Simulation summary

Calculations on the point defect Cd_Ge in rutile GeO2 (space group P42/mnm) (net spin moment: 1 μB for charge -1, 0 μB for charge -2) with HISS yield a ΔQ in the one-dimensional configuration coordinate diagram (-1/-2) of 1.01 amu^½ Å and a maximum ionic displacement between the -1 and -2 charge states of 0.07 Å.
With HISS, we obtain for the point defect Va_Al in rhombohedral LaAlO3 (space group R-3c) (net spin moment: 3 μB for charge +2, 2 μB for charge +1) (remark: the same atoms are lower as another defect; the spin is unsure) a ΔQ in the one-dimensional configuration coordinate diagram (+2/+1) of 3.91 amu^½ Å and a maximum ionic displacement between the +2 and +1 charge states of 0.27 Å.
Calculations on interstitial O near the a-HfO2/a-InGaZnO4 interface (1.1 Å into the amorphous HfO2 from interface 2, bonded to 1 Hf + 1 O + 1 Zn at charge +2, bonded to 3 Hf at charge -2) with HSE06 (remark: one site in one model; its depth differs with its charge; this method missed its lab check; includes rebonding) yield a ΔQ = (Σ m_i ΔR_i²)^½ between charge states +2 and 0 of 20.4 amu^½ Å.
With HISS, we obtain for the point defect Cr_Zn in ZnO (net spin moment: 2 μB for charge +2, 3 μB for charge +1) a ΔQ in the one-dimensional configuration coordinate diagram (+2/+1) of 2.18 amu^½ Å and a maximum ionic displacement between the +2 and +1 charge states of 0.19 Å.
With HISS, we obtain for the point defect Ge_Hf in zircon-type HfSiO4 (net spin moment: 1 μB for charge -1, 0 μB for charge -2) (remark: one charge is never the lowest (negative U)) a ΔQ in the one-dimensional configuration coordinate diagram (-1/-2) of 3.61 amu^½ Å and a maximum ionic displacement between the -1 and -2 charge states of 0.29 Å.
With HSE06, we obtain for Ti on Zr's site in monoclinic ZrO2 (space group P21/c) (net spin 0 μB at charge 0 and 1 μB at charge -1) a ΔQ in the one-dimensional configuration coordinate diagram (0/-1) of 1.56 amu^½ Å and a maximum ionic displacement between the 0 and -1 charge states of 0.14 Å.
With HISS, we obtain for the C_i–P_C center in 4H-SiC (space group P63mc) (at the k site of the C sublattice, magnetization 0 μB (charge state +3) and 1 μB (charge state +2), metastable geometry in charge state +3) (remark: it has rearranged away from the named sites; the pair isn't bound at some charges) a ΔQ in the one-dimensional configuration coordinate diagram (+3/+2) of 4.31 amu^½ Å and a maximum ionic displacement between the +3 and +2 charge states of 0.92 Å.
Calculations on the H_i–Ca_Hf center in m-HfO2 (total magnetization (μB): 1 for q = -2, 0 for q = -3, metastable minimum for q = -2) with DD-r²SCAN (remark: one charge is never the lowest (negative U); the pair isn't bound at some charges) yield a ΔQ in the one-dimensional configuration coordinate diagram (-2/-3) of 4.14 amu^½ Å and a maximum ionic displacement between the -2 and -3 charge states of 0.51 Å.
With DD-r²SCAN, we obtain for Co on Al's site in alpha-Al2O3 (space group R-3c) (net spin 2 μB at charge 0 and 3 μB at charge -1, in a metastable form at charge 0) (remark: a lower electronic state was found) a ΔQ in the one-dimensional configuration coordinate diagram (0/-1) of 1.56 amu^½ Å and a maximum ionic displacement between the 0 and -1 charge states of 0.16 Å.
Calculations on an interstitial Ge defect in the near-interface region of a HfO2/SiO2/Si0.75Ge0.25(001) stack with the Si0.75Ge0.25 strained to match Si (0.3 Å into the Si0.75Ge0.25 from interface 4, the lower (001) face of Si0.75Ge0.25 against SiO2, bonded to 3 Ge + 2 Si at charge +2, bonded to 1 Ge + 1 H + 1 Si at charge -1) with HSE06 (remark: one site in one model; one charge is only metastable; the defect moves or rebonds away from this site; this method missed its lab check; includes rebonding) yield a ΔQ = (Σ m_i ΔR_i²)^½ between charge states +2 and 0 of 11.9 amu^½ Å.
Calculations on the point defect Va_Y in cubic Y2O3 (Y site, CN = 6 (O), d_avg = 2.28 Å, M = 1 μB (q = -2), 0 μB (q = -3)) with DD-r²SCAN (remark: one charge is never the lowest (negative U)) yield a ΔQ in the one-dimensional configuration coordinate diagram (-2/-3) of 2.74 amu^½ Å and a maximum ionic displacement between the -2 and -3 charge states of 0.16 Å.
Calculations on O on N's site next to interstitial H in beta-Si3N4 (space group P63/m) (on the N site with 3 Si neighbours at a mean 1.74 Å, net spin 0 μB at charge -2 and 1 μB at charge -3, in a metastable form at charge -2) with HISS (remark: it has rearranged away from the named sites; one charge is never the lowest (negative U); the pair isn't bound at some charges) yield a ΔQ in the one-dimensional configuration coordinate diagram (-2/-3) of 2.45 amu^½ Å and a maximum ionic displacement between the -2 and -3 charge states of 0.25 Å.
Calculations on the Si_Ga–Li_Zn center in monoclinic InGaZnO4 (space group P2/m) (ordered cations, spin moment of 1 μB in the +1 charge state and 0 μB in the 0 charge state) with HISS yield a ΔQ in the one-dimensional configuration coordinate diagram (+1/0) of 4.25 amu^½ Å and a maximum ionic displacement between the +1 and 0 charge states of 0.34 Å.
With r2SCAN, we obtain for Mn on C's site in diamond (C) (net spin 2 μB at charge +1 and 1 μB at charge 0) a ΔQ in the one-dimensional configuration coordinate diagram (+1/0) of 0.20 amu^½ Å and a maximum ionic displacement between the +1 and 0 charge states of 0.02 Å.
With HSE06, we obtain for interstitial H near the interface of amorphous HfO2 on amorphous In2O3 (2.3 Å into the amorphous In2O3 from interface 1, bonded to 1 O at charge +1, bonded to 2 In at charge -1) (remark: one site in one model; one charge is only metastable; includes a wider rearrangement of the stack; its depth differs with its charge; this method missed its lab check; includes rebonding) a ΔQ = (Σ m_i ΔR_i²)^½ between charge states +1 and -1 of 26.4 amu^½ Å.
Calculations on H_i near the Al2O3/Al0.25Ga0.75N(0001) interface (depth 4.8 Å in amorphous Al2O3 from interface 1 (Ga-polar (0001) Al0.25Ga0.75N/a-Al2O3), q = +1: bonded to 1 O, q = -1: bonded to 1 Al) with HSE06 (remark: one site in one model; this method missed its lab check; includes rebonding) yield a ΔQ = (Σ m_i ΔR_i²)^½ between charge states +1 and -1 of 8.7 amu^½ Å.